r2SCAN meta-GGA gives cubic Laves phase dysprosium dialuminide an avg. Bader vol. (Dy) of 18.4 Å3 and an avg. Bader vol. (Al) of 20.8 Å3. r2SCAN+rVV10 gives ordered Sn0.25Ge0.75Se (space group No. 31) an avg. Bader vol. (Sn) of 30.9 Å3, an avg. Bader vol. (Ge) of 25.6 Å3 and an avg. Bader vol. (Se) of 33.1 Å3. r2SCAN meta-GGA gives CaIrGa (space group No. 62) an avg. Bader vol. (Ca) of 13.1 Å3, an avg. Bader vol. (Ir) of 28.2 Å3 and an avg. Bader vol. (Ga) of 16.2 Å3. r2SCAN+rVV10 predicts that SrCa3Ni (space group No. 2) has an avg. Bader vol. (Sr) of 30.3 Å3, an avg. Bader vol. (Ca) of 33.9 Å3 and an avg. Bader vol. (Ni) of 46.9 Å3. r2SCAN meta-GGA predicts that MoRh6Zn5 (space group Cmmm) has an avg. Bader vol. (Mo) of 12.6 Å3, an avg. Bader vol. (Rh) of 16.2 Å3 and an avg. Bader vol. (Zn) of 10.6 Å3. r2SCAN meta-GGA predicts that TaNi4B2 (space group Cmmm) has an avg. Bader vol. (Ta) of 11.7 Å3, an avg. Bader vol. (Ni) of 10.2 Å3 and an avg. Bader vol. (B) of 8.2 Å3. r2SCAN+U gives Sr2NdCu2GaO7 (space group No. 46) an avg. Bader vol. (Sr) of 16.4 Å3, an avg. Bader vol. (Nd) of 15.3 Å3, an avg. Bader vol. (Cu) of 9.9 Å3, an avg. Bader vol. (Ga) of 9.6 Å3 and an avg. Bader vol. (O) of 13.7 Å3. r2SCAN meta-GGA predicts that Sc4Ni2Zn5 (space group P2/m) has an avg. Bader vol. (Sc) of 11.7 Å3, an avg. Bader vol. (Ni) of 17.9 Å3 and an avg. Bader vol. (Zn) of 20.8 Å3.